First-principles data

- WMo2Si6 [C222], (001) surface, 19.7 Å film: r2SCAN meta-GGA vacuum work function 4.15 eV
- orthorhombic Bi3Ba2 [Immm], (010) surface plane, d_slab = 7.8 Å: revPBE+D3(BJ) vacuum work function 3.77 eV
- monoclinic SnTiS2Se2 [Pm], 2D form, layer count 1: DFT-LDA (remark: doubtful) vacuum work function 6.15 eV
- orthorhombic PtRu [Pmn2_1], (100) surface plane, d_slab = 4.1 Å: DFT (PBEsol) vacuum work function 5.07 eV
- rhombohedral GeSb2Se4 [R3m], 2D form, N = 2 layers: r²SCAN+rVV10 (remark: doubtful) vacuum work function 4.51 eV
- WNbSi4 [I41/amd], (001) surface, 4.0 Å film: r2SCAN meta-GGA vacuum work function 4.45 eV
- tetragonal NiPdGe [P4/nmm], (001) surface plane, d_slab = 18.6 Å: DFT (PBEsol) vacuum work function 4.45 eV
- SnAl2 [P6222], (0001) surface, 13.0 Å film: DFT (PBEsol) vacuum work function 4.03 eV
- AlAu, film with its surfaces parallel to the (100) planes, approximately 13 Å thick: r2SCAN meta-GGA vacuum work function 4.41 eV
- ScAgGe [P-62m], (10-10) surface, 3.9 Å film: r2SCAN meta-GGA vacuum work function 4.12 eV
- hexagonal HfSi [P6_3/mmc], (10-10) surface plane, d_slab = 15.9 Å: WC vacuum work function 4.54 eV
- TaMo2 [Fmmm], (100) surface, 4.8 Å film: DFT (PBEsol) vacuum work function 4.08 eV
- Al2PbGeI2, Si substituting for Ge in a sheet, 1 in 4: DFT-LDA (remark: doubtful) vacuum work function 4.29 eV
- 2H-WSSe, 2D form, N = 4 layers: r2SCAN meta-GGA (remark: doubtful) vacuum work function 3.34 eV
- orthorhombic VNb [Cmmm], (010) surface plane, d_slab = 9.3 Å: DFT (PBE) vacuum work function 4.53 eV
- Ru2PAs [Pmn21], (100) surface, 9.6 Å film: DFT (PBEsol) vacuum work function 4.94 eV